Ni₄Pd₅ [I4/mmm]
functional: r2SCAN
electrons per atom (filled shells, Ni 3d): 8.7
band centre from the Fermi level (filled shells, Ni 3d): -2.28 eV
electrons per atom (filled shells, Pd 4d): 9.3
band centre from the Fermi level (filled shells, Pd 4d): -3.00 eV

K₄Cu₃PdF₁₂ [P4₂/mmc]
functional: r²SCAN+U
electrons per atom (filled shells, F 2p): 5.7
band centre from the valence band top (filled shells, F 2p): -4.15 eV

Y₆ZrO₁₂ [R3̄]
functional: r2SCAN
electrons per atom (filled shells, Y 4d): 1.2
band centre from the valence band top (filled shells, Y 4d): -2.24 eV
electrons per atom (filled shells, Zr 4d): 1.7
band centre from the valence band top (filled shells, Zr 4d): -2.66 eV
electrons per atom (filled shells, O 2p): 4.9
band centre from the valence band top (filled shells, O 2p): -1.66 eV

PtAuSbO₆ [C2/c]
functional: r2SCAN
electrons per atom (filled shells, Sb 5p): 1.0
band centre from the valence band top (filled shells, Sb 5p): -5.59 eV
electrons per atom (filled shells, O 2p): 4.9
band centre from the valence band top (filled shells, O 2p): -3.83 eV

CsCr₄VSe₈ [P1̄]
functional: r2SCAN
electrons per atom (filled shells, Se 4p): 4.7
band centre from the valence band top (filled shells, Se 4p): -3.08 eV

Sr₂FeTiO₆ [P4/mmm]
functional: r²SCAN+U
electrons per atom (filled shells, Fe 3d): 5.6
band centre from the valence band top (filled shells, Fe 3d): -6.07 eV
electrons per atom (filled shells, Ti 3d): 1.9
band centre from the valence band top (filled shells, Ti 3d): -3.68 eV
electrons per atom (filled shells, O 2p): 5.1
band centre from the valence band top (filled shells, O 2p): -2.60 eV

NiAs2O [C2/m]
functional: r2SCAN
electrons per atom (filled shells, O 2p): 5.0
band centre from the Fermi level (filled shells, O 2p): -4.19 eV

CrMnRuSi [I4̄m2]
functional: r2SCAN
electrons per atom (filled shells, Cr 3d): 5.1
band centre from the Fermi level (filled shells, Cr 3d): -2.15 eV
electrons per atom (filled shells, Mn 3d): 5.6
band centre from the Fermi level (filled shells, Mn 3d): -2.87 eV
electrons per atom (filled shells, Ru 4d): 7.5
band centre from the Fermi level (filled shells, Ru 4d): -2.74 eV

SbTe3O8 [Ia-3]
functional: r2SCAN
electrons per atom (filled shells, Sb 5s): 1.2
band centre from the valence band top (filled shells, Sb 5s): -8.10 eV
electrons per atom (filled shells, Sb 5p): 1.1
band centre from the valence band top (filled shells, Sb 5p): -7.07 eV
electrons per atom (filled shells, Te 5s): 1.4
band centre from the valence band top (filled shells, Te 5s): -10.58 eV

Mn₃VSe₄ [Cmm2]
functional: r²SCAN+rVV10
electrons per atom (filled shells, Mn 3d): 5.4
band centre from the valence band top (filled shells, Mn 3d): -3.14 eV
electrons per atom (filled shells, V 3d): 3.9
band centre from the valence band top (filled shells, V 3d): -1.87 eV
electrons per atom (filled shells, Se 4p): 4.8
band centre from the valence band top (filled shells, Se 4p): -3.48 eV

La3FeIn3Ge2 [P-62m]
functional: r2SCAN
electrons per atom (filled shells, La 5d): 2.2
band centre from the Fermi level (filled shells, La 5d): -2.19 eV
electrons per atom (filled shells, La 4f): 0.2
band centre from the Fermi level (filled shells, La 4f): -1.50 eV
electrons per atom (filled shells, Fe 3d): 6.7
band centre from the Fermi level (filled shells, Fe 3d): -2.26 eV

K₂CeBiTe₄ [P2/m]
functional: r²SCAN+rVV10
electrons per atom (filled shells, K 3p): 6.0
band centre from the valence band top (filled shells, K 3p): -14.37 eV
electrons per atom (filled shells, Ce 5d): 1.8
electrons per atom (filled shells, Ce 4f): 1.2
band centre from the valence band top (filled shells, Ce 4f): -0.16 eV
electrons per atom (filled shells, Bi 6s): 2.0